Calculated properties

1. (2×1)-O/W(110) with ½ ML O in threefold hollow sites, removal of one surface atom as W(g), 1.13 nm² surface cell: rev-vdW-DF2//r2SCAN+rVV10 (remark: not checked against measurements; an upper bound) E_removal (easiest site found, any ligands from the surface) 10.10 eV
2. initially bare In0.5Ga0.5As(110), after adsorbing 5.5 Cl per nm², removal of one surface atom as GaCl3(g), 1.46 nm² cell: rev-vdW-DF2//r2SCAN+rVV10 (remark: not checked against measurements; a rebuilt layer, which a real surface needn't reach; an upper bound; the alloy is an ordered stand-in) E_removal (easiest site found, any ligands from the surface) 2.20 eV
3. O-covered ZrN(100) at a coverage of 1.2 O atoms/nm², starting from the clean surface, removal of one surface atom as NO(g), 0.84 nm² surface cell: r2SCAN+rVV10 (remark: not checked against measurements; a rebuilt layer, which a real surface needn't reach; an upper bound) E_removal (easiest site found, any ligands from the surface) 8.28 eV
4. initially bare GaAs(110), after adsorbing 0.7 O per nm², removal of one surface atom as AsO(g), 1.35 nm² cell: rev-vdW-DF2//r2SCAN+rVV10 (remark: not checked against measurements; a rebuilt layer, which a real surface needn't reach; an upper bound) E_removal (easiest site found, any ligands from the surface) 4.27 eV
5. Si0.5Ge0.5(100) with the buckled-dimer p(2×2) reconstruction, originally bare, with an adsorbed O density of 9.8 atoms nm⁻², removal of one surface atom as Si(g), 1.23 nm² surface cell: HSE06//r2SCAN+rVV10 (remark: not checked against measurements; a rebuilt layer, which a real surface needn't reach; an upper bound; one random arrangement of the alloy) E_removal (easiest site found, any ligands from the surface) 5.40 eV
6. tetragonal SrTiO3(001) with a SrO top layer, originally bare, after O-to-Cl substitution of 0.8 O per nm² at 2 Cl per replaced O, removal of one surface atom as SrCl2(g), 1.21 nm² surface cell: RPBE//r2SCAN+rVV10 (remark: not checked against measurements; an upper bound) E_removal (easiest site found, any ligands from the surface) 4.29 eV
7. rearranged form of bare β-Si3N4(0001), after adsorbing 4.7 HF per nm², removal of one surface atom as NH3(g), 1.50 nm² cell: RPBE//r2SCAN+rVV10 (remark: not checked against measurements; a rebuilt layer, which a real surface needn't reach; an upper bound) E_removal (easiest site found, any ligands from the surface) 4.63 eV
8. initially bare Rh(100), after adsorbing 10.5 I per nm², removal of one surface atom as RhI4(g), 1.15 nm² cell: RPBE//r2SCAN+rVV10 (remark: not checked against measurements; a rebuilt layer, which a real surface needn't reach; an upper bound; r2SCAN+rVV10's magnetism here may be an artefact) E_removal (easiest site found, any ligands from the surface) 0.58 eV
9. 3/4-ML F-covered GaN(0001) (ML = one F per top Ga) after uptake of 3.8 HF per nm², removal of one surface atom as GaF3(g), 1.05 nm² surface cell: rev-vdW-DF2//r2SCAN+rVV10 (remark: not checked against measurements; a rebuilt layer, which a real surface needn't reach; an upper bound; the polar slab has an unscreened field) E_removal (easiest site found, any ligands from the surface) 3.90 eV
10. clean adatom/rest-atom reconstructed Si(111)-(2×2) after uptake of 3.9 HBr/nm², removal of one surface atom as SiBr4(g), 1.53 nm² surface cell: HSE06//r2SCAN+rVV10 (remark: not checked against measurements; a rebuilt layer, which a real surface needn't reach; an upper bound) E_removal (easiest site found, any ligands from the surface) 4.16 eV
11. Ge(111), with one Cl on each top Ge atom, after adsorbing 0.8 O per nm², removal of one surface atom as GeO(g), 1.25 nm² cell: r2SCAN+rVV10 (remark: not checked against measurements; a rebuilt layer, which a real surface needn't reach; an upper bound) E_removal (easiest site found, any ligands from the surface) 3.56 eV
12. rearranged form of bare monoclinic ZrO2(001), after adsorbing 11.2 HCl per nm², removal of one surface atom as ZrCl4(g), 1.07 nm² cell: HSE06//r2SCAN+rVV10 (remark: not checked against measurements; a rebuilt layer, which a real surface needn't reach; an upper bound) E_removal (easiest site found, any ligands from the surface) 0.51 eV
13. initially bare monoclinic WO3(001), after adsorbing 5.5 HF per nm², removal of one surface atom as H2O(g), 1.08 nm² cell: RPBE//r2SCAN+rVV10 (remark: not checked against measurements; an upper bound) E_removal (easiest site found, any ligands from the surface) 0.75 eV
14. α-quartz SiO2(0001) with 9.7 nm⁻² geminal silanols, after Cl substitution of 6.3 nm⁻² OH, removal of one surface atom as SiCl4(g), 1.44 nm² surface cell: r2SCAN+rVV10 (remark: not checked against measurements; a rebuilt layer, which a real surface needn't reach; an upper bound) E_removal (easiest site found, any ligands from the surface) 1.84 eV
15. initially clean rutile SnO2(110) with 3.1 adsorbed HF molecules per nm², removal of one surface atom as H2O(g), 1.29 nm² surface cell: HSE06//r2SCAN+rVV10 (remark: not checked against measurements; an upper bound; sensitive to the slab's thickness) E_removal (easiest site found, any ligands from the surface) 3.37 eV
16. initially clean Cu(100) after adsorption of 15.8 F atoms per nm², removal of one surface atom as CuF(g), 1.01 nm² surface cell: r2SCAN+rVV10 (remark: not checked against measurements; a rebuilt layer, which a real surface needn't reach; an upper bound) E_removal (easiest site found, any ligands from the surface) 3.36 eV
17. F-covered 4H-SiC(11-20) (bare starting surface, 14.9 F nm⁻²), removal of one surface atom as CF4(g), 1.07 nm² surface cell: r2SCAN+rVV10 (remark: not checked against measurements; a rebuilt layer, which a real surface needn't reach; an upper bound) E_removal (easiest site found, any ligands from the surface) 6.83 eV
18. initially clean Ta(110) after adsorption of 13.0 Cl atoms per nm², removal of one surface atom as TaCl5(g), 0.92 nm² surface cell: RPBE//r2SCAN+rVV10 (remark: not checked against measurements; an upper bound) E_removal (easiest site found, any ligands from the surface) -2.20 eV
19. diamond(111), with one H on each top C atom, after replacing 9.1 H per nm² by Cl, removal of one surface atom as CCl(g), 0.88 nm² cell: RPBE//r2SCAN+rVV10 (remark: not checked against measurements; an upper bound) E_removal (easiest site found, any ligands from the surface) 7.01 eV
20. initially clean Al(100) after adsorption of 3.1 I atoms per nm², removal of one surface atom as AlI3(g), 1.27 nm² surface cell: r2SCAN+rVV10 (remark: not checked against measurements; a rebuilt layer, which a real surface needn't reach; an upper bound) E_removal (easiest site found, any ligands from the surface) 2.21 eV
21. Br-covered InP(110) at a coverage of 16.3 Br atoms/nm², starting from the clean surface, removal of one surface atom as PBr3(g), 1.47 nm² surface cell: r2SCAN+rVV10 (remark: not checked against measurements; a lower structure may exist; a rebuilt layer, which a real surface needn't reach; an upper bound) E_removal (easiest site found, any ligands from the surface) 0.74 eV
22. rearranged form of amorphous Al2O3 with F, after replacing 5.4 O per nm² by 2 F each, removal of one surface atom as AlF3(g), 1.11 nm² cell: rev-vdW-DF2//r2SCAN+rVV10 (remark: not checked against measurements; a rebuilt layer, which a real surface needn't reach; an upper bound; one patch of a glass that a learned potential made) E_removal (easiest site found, any ligands from the surface) 3.43 eV
23. initially clean Au(100) after adsorption of 0.7 I atoms per nm², removal of one surface atom as AuI(g), 1.34 nm² surface cell: r2SCAN+rVV10 (remark: not checked against measurements; an upper bound) E_removal (easiest site found, any ligands from the surface) 4.04 eV
24. 3/4-ML F-covered AlN(0001) (ML = one F per top Al) after uptake of 6.0 HF per nm², removal of one surface atom as NH3(g), 1.00 nm² surface cell: rev-vdW-DF2//r2SCAN+rVV10 (remark: not checked against measurements; a rebuilt layer, which a real surface needn't reach; an upper bound; the polar slab has an unscreened field) E_removal (easiest site found, any ligands from the surface) 2.18 eV